First-principles data

Compound & Space group & System & Theory & Result \\
\hline
Sc2Au3Ag & P4mm & (110) surface, 5.0 Å film & DFT (PBEsol) & workfunction 4.1 eV \\
SrLa$_2$Ag & #99 & - & DFT (r2SCAN) & unit-cell edge length a 3.851 Å; unit-cell parameter c 9.463 Å; calculated density 5.599 g/cm³; nearest-neighbor distance averaged over all atoms 3.391 Å; closest atom–atom distance 3.249 Å \\
2H-NbTe$_2$ & - & ultrathin sheet, 2-layer-thick film & r2SCAN+rVV10 & electronic DOS in a window of about ±0.2 eV centered on the Fermi energy 0.944 states/eV per atom \\
Cs2KInCl6 & Fm-3m & - & DFT (PBEsol) & calculated minimum direct band gap 3.635 eV \\
MoIr$_2$ & #141 & - & SevenNet-l3i5 (machine-learned potential) & heat of formation -0.3 eV atom⁻¹ \\
cubic perovskite BaNbO$_3$ & - & Ti$_{\mathrm{Nb}}$ defect, with 25% titanium & hybrid DFT (HSE06) & electronic DOS in a window of about ±0.4 eV centered on the Fermi energy 0.227 states/eV per atom \\
Fr2Se & Fm-3m & (110) surface, 11.9 Å film & hybrid DFT (HSE06) & surface formation energy 0.2 J m-2 \\
Sr$_2$OsRhO$_6$ & #148 & - & DFT (PBEsol) & electronic DOS in a window of about ±0.4 eV centered on the Fermi energy 0.388 states/eV per atom; spin polarization ratio near the Fermi energy 21.18 %; largest single-site spin moment (m$_{max}$) 1.559 Bohr magnetons \\
LiIn$_2$BiS$_2$ & #119 & - & DFT (PBEsol) & bulk modulus K 34 GPa \\
HfTiCu & #129 & (110) facet, 4.3 Å thin film & hybrid DFT (HSE06) & workfunction 4.1 eV \\
1T-NbSe$_2$ & - & Pb$_{\mathrm{Nb}}$ defect, with 25% lead & MN12-SX & electronic DOS in a window of about ±0.4 eV centered on the Fermi energy 0.231 states/eV per atom \\
MnNi$_2$S$_6$ & #12 & - & rVV10 & lowest ω$_{opt}$(Γ) (< 0 if imaginary) 89.71 cm^-1 \\